DFT results

r2SCAN+rVV10 run on C3S2 (Cmce, no. 64) finished: formation energy = 0.66 eV/atom